First-principles data

## Sc$_6$WO$_{12}$ [R$\bar{3}$], electron trapped by its own lattice distortion
DFT-r2SCAN results
trapping energy: 0.81 eV
level below conduction band: 1.72 eV
distortion energy: 0.91 eV

## Ta$_3$Te$_4$ [C2/m], (100) surface plane, outermost layer half a layer of Ta, subsurface Te
DFT-r2SCAN results
work function: 4.5 eV

## orthorhombic ZnSiN2 [Pna21], N on Si's site
r2SCAN with HSE06 band edges results
transition level above valence band (+1/0): 2.16 eV
transition level below conduction band (+1/0): 2.69 eV
transition level above valence band (0/-1): 3.24 eV
transition level below conduction band (0/-1): 1.61 eV
transition level above valence band (-1/-2): 3.90 eV
transition level below conduction band (-1/-2): 0.95 eV

## L10 CuAu [P4/mmm], neutral copper vacancy defect, copper-rich environment
DFT-r2SCAN results
unrelaxed formation energy: 0.55 eV
change of net moment: 0.0 μB

## orthorhombic calcium tin oxide, oxygen vacancy defect, 8d: 0.2, 0.55, 0.7
DFT-HSE06 results
transition level above valence band (+2/+1): 2.98 eV
transition level below conduction band (+2/+1): 1.20 eV
transition level above valence band (+1/0): 3.03 eV
transition level below conduction band (+1/0): 1.16 eV

## wurtzite HgSe [P63mc], (10-10) surface, ending in HgSe over HgSe
r2SCAN+rVV10 results
tensile surface stress averaged over directions: 0.4 N/m

## α-quartz silicon dioxide, diffusion of interstitial phosphorus, charge state -1
RPA+ on HSE06's orbitals results
remark: this method missed its lab check
migration barrier (along [0 0 1]): 1.38 eV

## Ni19Ge12 [C2], (110) surface, ending in NiGe2 over Ni6Ge2 and, on the other side, ending in Ni6Ge2 over 2 Ge
DFT-r2SCAN results
mean surface energy: 1.50 J/m²
mean tensile surface stress averaged over directions: 2.7 N/m

## monoclinic Cu$_2$SiS$_3$ [Cc], copper self-interstitial, at the defect's most favorable μ limit
r2SCAN with HSE06 band edges results
formation energy with Fermi level in mid gap: 1.78 eV

## BaNbO$_3$ [P6$_3$/mmc], (10$\bar{1}$0) surface plane, outermost layer half a layer of Ba$_2$O$_2$, subsurface 2 O, from the bulk band edges
DFT-HSE06 results
remark: The ionisation energy lies outside the usual range, so it may be wrong
electron affinity: 1.1 eV

## monoclinic zirconium oxide, diffusion of interstitial tin, charge state +4
DFT-r2SCAN results
remark: this method missed its lab check
migration barrier (along [1 0 1]): 2.27 eV

## Nb$_3$Te$_{0.5}$Bi$_{0.5}$ [Pm$\bar{3}$n], random-alloy phase
DFT-r2SCAN results
mean nearest neighbour distances (Nb–Te): 2.95 Å
mean nearest neighbour distances (Nb–Bi): 2.98 Å